Computed values

NaMnAs (sodium manganese arsenide) in No. 129 | r²SCAN | E(VB) − E(VB−1) in the spin channel of the valence-band maximum 0.00 eV